Calculated properties

Cu$_{3}$AsTe$_{4}$ (#121), +3% [110]/[001] shear strain
functional: r2SCAN meta-GGA
average nearest-neighbor distance: 2.554 angstrom
shortest As–X distance (X in the first shell): 2.675 angstrom
longest As–neighbour distance in the first coordination sphere: 2.720 angstrom

ordered InP$_{0.25}$Sb$_{0.75}$ (#160), -2.25% [0001] uniaxial strain, lateral dimensions fixed
functional: r2SCAN meta-GGA
average nearest-neighbor distance: 2.711 angstrom
shortest P–X distance (X in the first shell): 2.539 angstrom
longest P–neighbour distance in the first coordination sphere: 2.691 angstrom

ZnPb$_{2}$STe$_{2}$ (#139), in the Pb$_{2}$CdSTe$_{2}$ lattice
functional: r2SCAN meta-GGA
average nearest-neighbor distance: 2.610 angstrom
mean Zn-site bond distance (CN = 6): 3.011 angstrom

TlScK$_{2}$Br$_{6}$ (#146), in the K$_{2}$ScTlCl$_{6}$ lattice
functional: DFT (PBEsol)
average nearest-neighbor distance: 2.763 angstrom
mean first-shell distance ⟨R⟩ for the Br site: 2.626 angstrom

Al$_{2}$Ag$_{3}$Ta (#194), in the TaCu$_{3}$Al$_{2}$ lattice
functional: r2SCAN meta-GGA
average nearest-neighbor distance: 2.494 angstrom
mean first-shell distance ⟨R⟩ for the Ag site: 2.697 angstrom

Ga$_{4}$CaO$_{7}$ (#15), +2.4% [100] uniaxial strain, lateral dimensions fixed
functional: r2SCAN meta-GGA
average nearest-neighbor distance: 1.882 angstrom
shortest Ca–X distance (X in the first shell): 2.350 angstrom
longest Ca–neighbour distance in the first coordination sphere: 2.409 angstrom

BiIn$_{2}$LaSe$_{4}$ (#10), (010) biaxial strain, ε$_{∥}$ = +2.4%, ε$_{⊥}$ = 0
functional: r2SCAN meta-GGA
average nearest-neighbor distance: 3.095 angstrom
shortest In–X distance (X in the first shell): 3.332 angstrom
longest In–neighbour distance in the first coordination sphere: 3.413 angstrom

AuAg2Sn3 (P63/mmc), on the lattice of AuCu2Sn3
functional: r2SCAN meta-GGA
average nearest-neighbor distance: 2.672 angstrom
mean Ag-site bond distance (CN = 8): 2.721 angstrom

Lu$_{2}$S$_{3}$ (lutetium sulfide) (#166), (0001) biaxial strain, ε$_{∥}$ = +2%, ε$_{⊥}$ = 0
functional: HSE06+D3
average nearest-neighbor distance: 2.645 angstrom
shortest Lu–X distance (X in the first shell): 2.584 angstrom
longest Lu–neighbour distance in the first coordination sphere: 2.892 angstrom

PtReSe$_{2}$Te$_{2}$, isolated sheet
functional: DFT (PBEsol)
average nearest-neighbor distance: 2.533 angstrom
separation of the outermost nuclei along the surface normal: 3.598 angstrom
lattice parameter a: 3.670 angstrom
lattice constant b: 5.989 angstrom
mean Re-site bond distance (CN = 8): 2.697 angstrom

CH$_{6}$F$_{6}$N$_{3}$As (#166), 4.5 GPa
functional: r2SCAN+D3(BJ)
remark: doubtful: two programs disagree under rVV10
average nearest-neighbor distance: 1.323 angstrom
shortest F–X distance (X in the first shell): 1.731 angstrom
longest F–neighbour distance in the first coordination sphere: 1.735 angstrom

MnCo2Ge (Fm-3m), +2% biaxial strain in the (111) plane, other dimensions held
functional: DFT (PBEsol)
average nearest-neighbor distance: 2.446 angstrom
shortest Co–X distance (X in the first shell): 2.444 angstrom
longest Co–neighbour distance in the first coordination sphere: 2.493 angstrom